Calculated properties

When a single Ir adatom at an A step (with a square microfacet) of Cu(111) is calculated with transition-state theory on r²SCAN+rVV10 (remark: this method missed its lab check on barriers; the adatom is metastable, as it's lower once it enters or rearranges the surface; only a scale, as the barrier is under 3 kT), the terrace site-to-site jump frequency per path at 400 °C is 1.9e+11 s⁻¹.

When one adsorbed Rh atom at an A-type step (square microfacet) of Rh(111) with an alternating Rh–In step edge is calculated with transition-state theory on PBEsol (remark: the same calculation in r2SCAN+rVV10 missed its lab check on barriers; the added element's arrangement is assumed), the terrace site-to-site jump frequency per path at 25 °C is 4.2e+09 s⁻¹, the terrace site-to-site jump frequency per path at 100 °C is 1.5e+10 s⁻¹ and the terrace site-to-site jump frequency per path at 250 °C is 6.2e+10 s⁻¹.